DFT results

PBEsol predicts that Zr6Al2BC (R-3m) (2:2 superlattice) has a formation enthalpy of -0.5 eV/atom.

LDA gives TiVB2 (Pmc21) (2:2 superlattice) (remark: doubtful: it includes the strain energy of another functional's geometry) a formation enthalpy of -0.9 eV/atom.

LDA predicts that ZrNbC (P-3m1) (2:2 superlattice) (remark: doubtful: it includes the strain energy of another functional's geometry) has a formation enthalpy of -0.6 eV/atom.

LDA gives Ti4Sn2CP (P-6m2) (2:2 superlattice) (remark: doubtful: it includes the strain energy of another functional's geometry) a formation enthalpy of -0.8 eV/atom.

HSE06 gives Sr2Sb2O4BrCl (Pm) (1:1 superlattice) a formation enthalpy of -2.1 eV/atom.

PBEsol predicts that CoPd2InSb (P-6m2) has a formation enthalpy of -0.3 eV/atom.

TM predicts that Bi2VSbO8 (I-4) (1 + 1 superlattice) has a formation enthalpy of -1.7 eV/atom.

r2SCAN+D3(BJ) predicts that SnPtSSe3 (Cm) has a formation enthalpy of -0.5 eV/atom.